Computed values

compound; symmetry; case; theory; calculated band gap E_g [eV]; observed
trigonal GeSi5; P-3m1; +2% uniaxial deformation along [0001], cell otherwise fixed; r2SCAN; 0.51; -
tetragonal Na2AlBO4; I-4; -; PBEsol; 4.59; -
orthorhombic BaSrHfS4; Cmmm; +1% (001) biaxial strain; r2SCAN; 1.09; -
tetragonal MoTi4N5; I4/mmm; -; HSE06; 0.00; -
monoclinic C18H12N2O2; C2; at 4 gigapascals; HSE06+D3(BJ); 3.51; -
trigonal ordered CdS0.5Se0.5; P3m1; shear strain of +2.25% between the [11-20] and [1-100] directions; HSE06@PBE; 1.46; -
orthorhombic Mg2PbSnSe4; Pmm2; -; HSEsol; 1.05; -
tetragonal Sc4WMn5; P4/mmm; -; rev-vdW-DF2+SOC; 0.00; -
CoNi; Pnma; -; r2SCAN+rVV10; 0.00; -
monoclinic Ca2LuSbO6; C2/m; -; HSE06; 5.48; -
tetragonal Sc2CrAu9; P4/mmm; -; PBEsol+DMFT; 0.00; -
tetragonal Tl2TeCl4I2; I4/m; -; sX-LDA; 2.06; -
rhombohedral Sr4IrAg3; R-3m; -; LDA; 0.00; -
orthorhombic YTaO4; Cmc21; -; TASK; 4.67; YTaO4 (phase not stated): optical gap = 5.0 eV (luminescence excitation spectrum)
In4TeSeS2; P1; Cm order with 30% unlike pairs; HSE06+D3; 1.35; -
monoclinic K2Se5; C2/m; at 1 gigapascals; HSE06; 1.50; -